Computed values

In2AuZr (P4/mmm, no. 123) by DFT-HSE06 => bulk elastic modulus 106 GPa
In3Ni2 (P-3m1, no. 164) by PBEsol+DMFT => largest long-lived d-shell local moment in the paramagnetic state 0.049 Bohr magnetons, largest equal-time local magnetic moment of any d shell 0.953 Bohr magnetons, quasiparticle mass enhancement 1.213